Computed values

tetragonal Ca1 Ga3 La2 in P4/mmm | SevenNet-0 (machine-learned potential) | heat of formation -0.53 eV per atom